{"compound": "BaBiO3", "space_group": "R3", "system": "Sn substituting for Bi (site 2 of 2), 1 in 8", "method": "r²SCAN", "net spin magnetic moment per cell [μ_B]": 1, "largest single-site spin moment (m_max) [μ_B]": 0.146}